At the PBEsol level, Al$_{3}$AsIn$_{3}$Sb$_{5}$ in P3m1 (remark: without LO-TO splitting) shows a highest-frequency Γ mode without LO–TO splitting of 339 cm⁻¹.

According to PBEsol, Ba6Bi3IBr2 in C2/m (on the lattice of Sr6Bi3IBr2) (remark: without LO-TO splitting) has a highest-frequency Γ mode without LO–TO splitting of 124 cm⁻¹.

According to HISS, CGaW$_{2}$ in R3m (remark: without LO-TO splitting) has a highest-frequency Γ mode without LO–TO splitting of 710 cm⁻¹.

According to r2SCAN, Ag2ZnGeS2Se2 in Fmm2 (remark: without LO-TO splitting) has a highest-frequency Γ mode without LO–TO splitting of 347 cm⁻¹.

According to PBEsol, AgNi$_{2}$PdSn$_{2}$ in Cmmm (+0.8% biaxial strain parallel to (100)) (remark: without LO-TO splitting) has a highest-frequency Γ mode without LO–TO splitting of 241 cm⁻¹.

At the LDA level, Au$_{3}$Li in P4/mmm (same cell size and shape as Au$_{3}$Zn) (remark: without LO-TO splitting) shows a highest-frequency Γ mode without LO–TO splitting of 416 cm⁻¹.

According to SevenNet-0 (machine-learned potential), WFe5 in P-62m (remark: without LO-TO splitting) has a highest-frequency Γ mode without LO–TO splitting of 254 cm⁻¹.

According to rVV10, YHBr2 in P63/mmc (remark: without LO-TO splitting) has a highest-frequency Γ mode without LO–TO splitting of 1090 cm⁻¹.